First-principles data

AuGaAlP3 (P3m1) was studied in revPBE, where its density of states within about 0.2 eV of the Fermi level equals 0.326 states/eV per atom.
Within DFT-PBEsol, IrCo2Ni (R-3m) (constrained to the FeCo2Ni lattice) is found to have a density of states within about 0.2 eV of the Fermi level of 1.403 states/eV per atom, a mean Fermi velocity of 2.892 10⁵ m/s, a spin polarisation near the Fermi level of -26.19 % and a largest spin moment on one atom of 1.570 μB.
Within DFT-PBE, PtWS2Te2 (P3m1) is found to have a density of states within about 0.2 eV of the Fermi level of 0.505 states/eV per atom.
Within PBE+D3(BJ), hcp Cu (P63/mmc) (-0.8% isotropic strain within the (0001) plane) is found to have a density of states within about 0.2 eV of the Fermi level of 0.323 states/eV per atom, a mean Fermi velocity of 10.01 10⁵ m/s and an energy relative to the unstrained cell of 2.061 meV/atom.
Within PBE+D3(BJ), MoN (I4/mmm) is found to have a density of states within about 0.2 eV of the Fermi level of 0.473 states/eV per atom and a mean Fermi velocity of 4.646 10⁵ m/s.
Within DFT (LDA), B32 LiIn (constrained to the LiCd lattice) is found to have a density of states within about 0.2 eV of the Fermi level of 0.134 states/eV per atom.
CdSiSb2 (P3m1) (on the lattice of CdSiBi2) was studied in DFT-r2SCAN, where its density of states within about 0.2 eV of the Fermi level equals 0.398 states/eV per atom and its mean Fermi velocity equals 3.625 10⁵ m/s.
TiNbCN (P4/mmm) was studied in rev-vdW-DF2, where its density of states within about 0.2 eV of the Fermi level equals 0.391 states/eV per atom and its mean Fermi velocity equals 7.049 10⁵ m/s.
Within DFT-PBE, LiAg3 (Cmmm) (on the lattice of AuAg3) is found to have a density of states within about 0.2 eV of the Fermi level of 0.306 states/eV per atom and a mean Fermi velocity of 10.53 10⁵ m/s.
KHg2 (Imma) (-1.2% uniaxial strain along [100]) was studied in DFT-PBEsol, where its density of states within about 0.2 eV of the Fermi level equals 0.509 states/eV per atom.
HfZrTiN3 (P3m1) was studied in PW91, where its density of states within about 0.2 eV of the Fermi level equals 0.340 states/eV per atom.
Within LAK, TiNi4Al (F-43m) is found to have a density of states within about 0.2 eV of the Fermi level of 0.722 states/eV per atom.
Within DFT (LDA), Sc6NiTe2 (P-62m) (uniaxial [11-20] strain of -2.4%) is found to have a density of states within about 0.2 eV of the Fermi level of 1.141 states/eV per atom, an energy relative to the unstrained cell of 1.316 meV/atom and a uniaxial stress, positive in tension of -2.000 GPa.
Cr2WMoN4 (Cm) (+2.4% biaxial strain parallel to (100), zero out-of-plane strain) was studied in RPBE, where its density of states within about 0.2 eV of the Fermi level equals 0.636 states/eV per atom.
Within DFT-PBE, WNbS2Se2 (P-6m2) is found to have a density of states within about 0.2 eV of the Fermi level of 0.471 states/eV per atom.
Within PW91, Ba2CuSe3 (P-6) is found to have a density of states within about 0.2 eV of the Fermi level of 0.796 states/eV per atom, a spin polarisation near the Fermi level of -18.67 % and a largest spin moment on one atom of 0.248 μB.
TaGe (P63/mmc) (pressure: 4 GPa, input prototype: NiAs) was studied in DFT-r2SCAN, where its density of states within about 0.2 eV of the Fermi level equals 0.416 states/eV per atom and its mean Fermi velocity equals 6.283 10⁵ m/s.
VHfTaS6 (P3m1) (uniaxial [1-100] strain of -2%) was studied in PBE+D3(BJ), where its density of states within about 0.2 eV of the Fermi level equals 0.345 states/eV per atom, its spin polarisation near the Fermi level equals 29.61 %, its largest spin moment on one atom equals 1.058 μB, its energy relative to the unstrained cell equals 3.476 meV/atom and its uniaxial stress, positive in tension equals -2.890 GPa.
Within DFT (LDA), TiB (Pnma) (+1% biaxial strain parallel to (001), zero out-of-plane strain) is found to have a density of states within about 0.2 eV of the Fermi level of 0.509 states/eV per atom, an energy relative to the unstrained cell of 2.951 meV/atom and a mean in-plane stress, positive in tension of 5.867 GPa.
Within WC, Ir4SiGe3 (Pm) (constrained to the Ni4SiGe3 lattice) is found to have a density of states within about 0.2 eV of the Fermi level of 0.497 states/eV per atom.
Within DFT-PBE, Ag2In2Sn (Cm) (+2% biaxial strain in the (100) plane, other dimensions held) (remark: doubtful: the k-mesh, or the interpolation on it, may be too coarse) is found to have a density of states within about 0.2 eV of the Fermi level of 0.417 states/eV per atom.
Within DFT-PBE, PtCu (Pm-3m) is found to have a density of states within about 0.2 eV of the Fermi level of 1.037 states/eV per atom, a mean Fermi velocity of 3.099 10⁵ m/s and an energy relative to the Cmmm structure of -0.77 meV/atom.
body-centered cubic W (-4.5% isotropic strain within the (001) plane) was studied in DFT-PBE, where its density of states within about 0.2 eV of the Fermi level equals 0.514 states/eV per atom, its mean Fermi velocity equals 8.135 10⁵ m/s, its energy relative to the unstrained cell equals 123.6 meV/atom and its mean in-plane stress, positive in tension equals -27.57 GPa.
AgAl (R-3m) was studied in PBEsol+SOC, where its density of states within about 0.2 eV of the Fermi level equals 0.345 states/eV per atom and its mean Fermi velocity equals 9.145 10⁵ m/s.
NbZrO4 (P-4m2) was studied in DFT-PBEsol, where its density of states within about 0.2 eV of the Fermi level equals 0.637 states/eV per atom, its shear modulus (Hill average) equals 75.25 GPa, its Young's modulus (Hill average) equals 201.1 GPa, its elastic constant C11 equals 413.3 GPa, its elastic constant C12 equals 221.6 GPa and its elastic constant C13 equals 79.57 GPa.
Within DFT (LDA), MoReS4 (R3m) (at 1.5 GPa) is found to have a density of states within about 0.2 eV of the Fermi level of 0.674 states/eV per atom.
Within MS2, NbWMo5 (Fmm2) (uniaxial [001] strain of +0.8%) is found to have a density of states within about 0.2 eV of the Fermi level of 0.500 states/eV per atom.
Within DFT-PBEsol, In2NAs (P-4m2) is found to have a density of states within about 0.2 eV of the Fermi level of 0.160 states/eV per atom, a mean Fermi velocity of 2.940 10⁵ m/s, a shear modulus (Hill average) of 26.14 GPa, a Young's modulus (Hill average) of 70.96 GPa, an elastic constant C11 of 117.2 GPa and an elastic constant C12 of 64.48 GPa.
Within DFT-PBEsol, a two-dimensional structure of HfTaTe4 (biaxially strained in plane by +2%) is found to have a density of states within about 0.2 eV of the Fermi level of 0.513 states/eV per atom.
VPtS4 (C2/m) (constrained to the VPtSe4 lattice) was studied in optB88-vdW, where its density of states within about 0.2 eV of the Fermi level equals 0.452 states/eV per atom, its spin polarisation near the Fermi level equals 71.10 % and its largest spin moment on one atom equals 1.203 μB.
Within DFT-PBE, Ti3C2F (P-4m2) is found to have a density of states within about 0.2 eV of the Fermi level of 0.831 states/eV per atom.
B2 LiAu was studied in DFT (LDA), where its density of states within about 0.2 eV of the Fermi level equals 0.244 states/eV per atom and its mean Fermi velocity equals 11.27 10⁵ m/s.